DFT results

According to r²SCAN+rVV10, La6RuIr2Br3 (space group C2/m) has a magnitude of the Ir quadrupole coupling constant of 398 MHz and a highest nuclear quadrupole resonance frequency of iridium of 200 MHz.
According to r2SCAN, SrAu2GaSn (space group I-4m2) has a magnitude of the Au quadrupole coupling constant of 132 MHz and a highest nuclear quadrupole resonance frequency of gold of 73.3 MHz.
At the r2SCAN level, Sr2Ir2Ga2B (space group C2/m) shows a magnitude of the Ir quadrupole coupling constant of 179 MHz and a highest nuclear quadrupole resonance frequency of iridium of 91.9 MHz.
According to r2SCAN, NaHg2O2Cl (space group P6_222) has a magnitude of the Hg quadrupole coupling constant of 596 MHz and a highest nuclear quadrupole resonance frequency of mercury of 298 MHz.
According to r2SCAN, RbAu2Pb2 (space group C2/m) has a magnitude of the Au quadrupole coupling constant of 395 MHz and a highest nuclear quadrupole resonance frequency of gold of 200 MHz.
At the r2SCAN level, Y3Mg3CuAuAl (space group P-6) shows a magnitude of the Au quadrupole coupling constant of 296 MHz and a highest nuclear quadrupole resonance frequency of gold of 148 MHz.
According to r2SCAN, NbIr3 (space group P63/mmc) has a magnitude of the Ir quadrupole coupling constant of 205 MHz and a highest nuclear quadrupole resonance frequency of iridium of 107 MHz.
According to r²SCAN+rVV10, RuIrBi6 (space group C2/m) has a magnitude of the Ir quadrupole coupling constant of 50.5 MHz and a highest nuclear quadrupole resonance frequency of iridium of 25.2 MHz.
At the r2SCAN level, NaHg2 (space group P6/mmm) shows a magnitude of the Hg quadrupole coupling constant of 139 MHz and a highest nuclear quadrupole resonance frequency of mercury of 69.4 MHz.
According to r²SCAN+rVV10, CaAuScTe3 (space group P21/m) has a magnitude of the Au quadrupole coupling constant of 145 MHz and a highest nuclear quadrupole resonance frequency of gold of 77.2 MHz.
According to r2SCAN, Ba3Ir4Ga4 (space group I-43m) has a magnitude of the Ir quadrupole coupling constant of 327 MHz and a highest nuclear quadrupole resonance frequency of iridium of 163 MHz.
According to r²SCAN+rVV10, SrAu2Te2 (space group I4_1/amd) has a magnitude of the Au quadrupole coupling constant of 549 MHz and a highest nuclear quadrupole resonance frequency of gold of 276 MHz.
At the r2SCAN level, Sr2Pd4AuGe3 (space group P-4m2) shows a magnitude of the Au quadrupole coupling constant of 99.9 MHz and a highest nuclear quadrupole resonance frequency of gold of 50.0 MHz.
According to r2SCAN, Ba8IrAu2 (space group C2/m) has a magnitude of the Au quadrupole coupling constant of 39.1 MHz and a highest nuclear quadrupole resonance frequency of gold of 19.8 MHz.
According to r²SCAN+U+rVV10, KHgMnBr5 (space group C2/c) has a magnitude of the Hg quadrupole coupling constant of 180 MHz and a highest nuclear quadrupole resonance frequency of mercury of 92.5 MHz.
According to r2SCAN, La2IrPt3Ge4 (space group P-4m2) has a magnitude of the Ir quadrupole coupling constant of 257 MHz and a highest nuclear quadrupole resonance frequency of iridium of 128 MHz.
At the r2SCAN level, LaIr3Si7 (space group R-3c) shows a magnitude of the Ir quadrupole coupling constant of 275 MHz and a highest nuclear quadrupole resonance frequency of iridium of 149 MHz.
At the r2SCAN level, Sr2Pt4AuSi3 (space group P-4m2) shows a magnitude of the Au quadrupole coupling constant of 98.7 MHz and a highest nuclear quadrupole resonance frequency of gold of 49.3 MHz.
According to r²SCAN+rVV10, C14H26Cl4Hg2N2O4P2S2 (space group P-1) has a magnitude of the Hg quadrupole coupling constant of 272 MHz and a highest nuclear quadrupole resonance frequency of mercury of 144 MHz.
According to r2SCAN, Mg4Au (space group I4/m) has a magnitude of the Au quadrupole coupling constant of 48.1 MHz and a highest nuclear quadrupole resonance frequency of gold of 24.1 MHz.
According to r2SCAN, Ca2Au2Zn (space group Immm) has a magnitude of the Au quadrupole coupling constant of 326 MHz and a highest nuclear quadrupole resonance frequency of gold of 167 MHz.
At the r²SCAN+rVV10 level, CsAuUTe3 (space group Cmcm) shows a magnitude of the Au quadrupole coupling constant of 66.1 MHz and a highest nuclear quadrupole resonance frequency of gold of 33.2 MHz.
According to r2SCAN, VPt4 (space group I4/m) has a magnitude of the V quadrupole coupling constant of 0.162 MHz, a main component V_zz of the EFG tensor at Pt of -4.70 ×10²¹ V/m² and a η_Q(Pt) of 0.90.
According to r2SCAN, Sr2PtAuN (space group P4/mmm) has a magnitude of the Au quadrupole coupling constant of 132 MHz, a highest nuclear quadrupole resonance frequency of gold of 65.9 MHz, a main component V_zz of the EFG tensor at N of 0.06 ×10²¹ V/m², a magnitude of the N quadrupole coupling constant of 0.031 MHz and a highest nuclear quadrupole resonance frequency of nitrogen of 0.024 MHz.